| compound | method | Pd z-coordinate relative to the top atoms of the clean slab (positive towards vacuum) [angstrom] | Pd offset from the lattice site [angstrom] | minimum Pd–Co interatomic distance [angstrom] | minimum Pd–Si interatomic distance [angstrom] | Pd Bader charge [e] | maximum displacement of the host atoms [angstrom] |
|---|---|---|---|---|---|---|---|
| Pd in place of one Si atom 4.5 Å below the Si-terminated CoSi2(111) surface | rev-vdW-DF2 | -4.51 | 0.03 | 2.38 | 2.69 | -0.35 | 0.10 |